Simulation summary

bare bixbyite In2O3(111), C atom (bonded to N and 2 C) of intact adsorbed aniline, coverage 0.56 per nm²; r²SCAN+rVV10; bond length C-N 1.40 Å; bond length C-C 1.40 Å; height above the adsorbate-free surface's top heavy atom 1.6 Å
indium zinc oxide (amorphous, 1 In per 5 Zn), Zn atom (bonded to 4 O; 3.73 Å from the defect) at an O vacancy (charge +2; the missing O was bonded to 4 Zn; nearest metals Zn at 2.1 Å, Zn at 2.4 Å, Zn at 2.5 Å, Zn at 3.1 Å and Zn at 3.2 Å); r²SCAN (remark: not checked against measurements; a learned potential made the glass; includes a lasting rearrangement of the glass; without the cell's charged background, about 0.2 eV higher per unit of positive charge; with the core hole its sign may differ); initial-state Zn 1s binding-energy shift (relative to its element's mean in the defect-free film) 0.13 eV; initial-state Zn 1s binding-energy shift (relative to the same atom without the defect) 0.12 eV
orthorhombic (Pca2_1) ZrO2(001) ferroelectric capacitor with N-terminated MoN(0001) electrodes at zero bias, 8 cation layers, mismatch taken up by straining the NiAs-type MoN, abrupt interfaces, no domain walls, P = 0 taken at cubic fluorite; PBEsol with a finer k-mesh on r²SCAN+rVV10 geometries (remark: the same calculation in HSE06 missed its lab check; the electrode is strained by up to 7.6%; an electrode reconstructed); hole barrier (interface that the polarization points toward) 0.90 eV
lithium fluoride (Fm-3m), (110)[1-10] shear loading, all other σij = 0; GGA-PBEsol (remark: past the first instability in r2SCAN); true shear stress (at 14% shear strain) 4.77 GPa; true shear stress (at 17.5% shear strain) 5.41 GPa; true shear stress (at 21% shear strain) 5.79 GPa; true shear stress (at 24.5% shear strain) 5.97 GPa; true shear stress (at 28% shear strain) 5.95 GPa; true shear stress (at 31.5% shear strain) 5.75 GPa